First-principles data

With RPBE//rev-vdW-DF2, we obtain for the reaction MoCp(CO)2(NO)* → Mo(cyclo[CCHCHCHCH])(CO)2(NO)* + H* on Mo(321) precovered with 10.8 NH per nm² (periodic surface cell of 1.67 square nanometres) (remark: the barrier may be far too high, as the path may not begin at the reactant's lowest pose; it binds differently on the clean surface) a transition-state energy relative to that on the clean surface, both referenced to the gas phase of 3.72 eV.